At the MS-B86bl level, SrPt$_{2}$In$_{2}$ [I4/mmm] shows a density of states within about 0.2 eV of the Fermi level of 0.499 states/eV per atom.
According to hybrid DFT (HSE06), BaSrSn [F$\bar{4}$3m] has a calculated smallest direct gap of 0.726 eV.
According to DFT (PBEsol), Mg4PdSn [I422] has a density of states within about 0.2 eV of the Fermi level of 0.429 states/eV per atom.
At the LDA (VWN) level, BaY$_{2}$O$_{4}$ [Fd$\bar{3}$m] (+2.25% biaxial strain in the (110) plane) shows a calculated smallest direct gap of 3.471 eV.
According to PET-OMAD-S (machine-learned potential), ScW$_{2}$B$_{4}$ [Immm] has a volume of 9.9 Å³/atom.
At the DFT (LDA) level, PdAlSn [F-43m] shows a lowest optical phonon at the zone centre (negative if imaginary) of 177.4 cm⁻¹.
According to DFT (r2SCAN), AgCuS [Cmcm] (remark: without LO-TO splitting) has a highest zone-center phonon frequency of 303 cm-1.
According to DFT (PBEsol), Cu$_{3}$VS$_{4}$ [P$\bar{4}$3m] has a formation energy of -0.51 eV/atom.